Computed values

Within GGA-PBE, the ZrTiS₄(010) surface in No. 11 (3.7 Å film) is found to have an ionization potential of 6.34 eV.

A sheet of HfSnS4 in C2/m (2 layers) was studied in DFT-LDA, where its ionization potential equals 6.68 eV.

Within TPSS, the α-quartz germanium dioxide(0001) surface in No. 154 (9.5 Å film) is found to have an ionization potential of 8.25 eV.

the TiGe₂O₆(001) surface in No. 5 (17.3 Å film) was studied in revPBE, where its ionization potential equals 8.10 eV.

the tetragonal silver gallium sulfide(110) surface (8.0 Å film) was studied in PBE0@PBE, where its ionization potential equals 7.22 eV.

Within HSE06@PBE, a free-standing 2D crystal of Bi₂Sb₄Te₉ is found to have an ionization potential of 5.32 eV.

Within GGA-PBEsol, a free-standing 2D crystal of tungsten ditelluride (WTe₂) is found to have an ionization potential of 4.75 eV.

The (11-20) surface of PbSnSeTe in R3m (4.4 Å film) was studied in GGA-PBEsol, where its ionization potential equals 4.67 eV.